CsHSO4 [P21/c] by DFT (r2SCAN) -> elastic tensor component C11 28.6 GPa, elastic tensor component C12 11.3 GPa, elastic tensor component C13 6.5 GPa, elastic tensor component C22 27.0 GPa, elastic tensor component C23 18.4 GPa, elastic tensor component C33 35.4 GPa
MgAg6Sn2 [P42/mnm] by DFT (r2SCAN) -> ρλ product along the least favorable axis 15.3 ×10⁻¹⁶ Ω m²
C7H11NO8Sr [#2] by r²SCAN+rVV10 -> electron occupation of the 1s subshell per hydrogen atom 0.5, H 1s-band center vs. VBM (occupied states) -5.96 eV
C4H10N8O6Sr [#2] by r²SCAN+rVV10 -> hole effective mass mh* at 20° from the b* axis 6.8 m0, hole effective mass at 5 degrees from the crystallographic a direction 24 m0
BaYAgSeS2 [#63] by r²SCAN+rVV10 -> electron occupation of the 4d subshell per silver atom 9.8, Ag 4d-band center vs. VBM (occupied states) -3.96 eV, electron occupation of the 5p subshell per barium atom 6.0, Ba 5p-band center vs. VBM (occupied states) -12.72 eV, electron occupation of the 4d subshell per yttrium atom 1.8, electron occupation of the 4p subshell per selenium atom 5.0
Cs4CuSb2Cl12 [C2/m] by r²SCAN+rVV10 shifted to the HSE06 gap -> refractive index at 589 nm for light polarized along b 0.70, refractive index at 589 nm for light polarized along a 1.89, n(589 nm, E ⊥ ab) 2.44
Sc6Ni5Ru [#65] by DFT (r2SCAN) -> elastic tensor component C11 195 GPa, elastic tensor component C12 82.1 GPa, elastic tensor component C13 91.2 GPa, elastic tensor component C22 193 GPa, elastic tensor component C23 92.1 GPa, elastic tensor component C33 182 GPa
NbWMo2 [#123] by DFT (r2SCAN) -> imaginary dielectric function ε2 (interband only) at 3 eV 22, imaginary dielectric function ε2 (interband only) at 5 eV 21